Calculations on Mn_i in beta-N4Si3 (space group #176) with DD-RSH-CAM (remark: a lower state may be missing; less sure for a partly filled d or f shell; this method missed its lab check) yield a (+2/+1) double donor level above the valence band of 4.33 eV, a (+2/+1) double donor level below the conduction band of 2.55 eV, a (+1/−2) transition level above the valence band of 5.68 eV and a (+1/−2) transition level below the conduction band of 1.20 eV.
With HSE, we obtain for Al_i in 2H-MoSe2 (space group #194) (remark: a lower state may be missing; a charge may not be stable; this method missed its lab check) a (+3/+2) triple donor level above the valence band of 0.09 eV and a (+3/+2) triple donor level below the conduction band of 1.33 eV.
Calculations on V_Ga–Sc_Ga in GaN (μ_tot(q = +1) = 2 μB, μ_tot(q = 0) = 3 μB) with r²SCAN (remark: may be a broken-symmetry spin state; the spin is unsure; the pair isn't bound at some charges; one charge would lose its carrier to a band; this method missed its lab check) yield a (+1/0) donor level above the valence band of -0.07 eV and a donor ionization energy (+1/0) of 2.43 eV.
Calculations on H_i in zircon-type HfO4Si (global-minimum configuration found for each charge state) with HSE (remark: not checked against measurements) yield a (+1/−1) transition level above the valence band of 4.76 eV, a rate of change with pressure of ET − EV for the (+1/-1) level of 3 meV/GPa and a d[EC − ε(+1/-1)]/dP of 22 meV/GPa.
With r²SCAN, we obtain for Al on Si's site next to a vacancy of Si in diamond cubic Si (space group Fd-3m) (net spin 1 μB at charge 0 and 2 μB at charge -1) (remark: the spin is unsure; this method missed its lab check) an acceptor ionization energy (0/−1) of 0.30 eV and a (0/−1) acceptor level below the conduction band of 0.47 eV.
Calculations on F_i–Al_Ga in GaInO4Zn (space group #10) (cation-ordered supercell, global-minimum configuration found per charge state) with DD-r²SCAN (remark: not checked against measurements) yield an acceptor ionization energy (0/−1) of 1.56 eV, a rate of change with pressure of ET − EV for the (0/-1) level of -22 meV/GPa and a d[EC − ε(0/-1)]/dP of 45 meV/GPa.
With DD-PBE0 on r²SCAN geometries, we obtain for an extra Zn atom in fluorosilicate glass (SiOF) with 7% F (mean over cells' lowest sites) (remark: not checked against measurements; the glass is a bond-switching model) a (+2/+1) double donor level above the valence band of 5.35 eV and a (+1/0) donor level above the valence band of 5.43 eV.
Calculations on Mg_Mo in molybdenite (MoS2) (space group #194) with HSE (remark: the carriers may be the host's own) yield a (−1/−2) double acceptor level above the valence band of 0.89 eV and a (−1/−2) double acceptor level below the conduction band of 0.56 eV.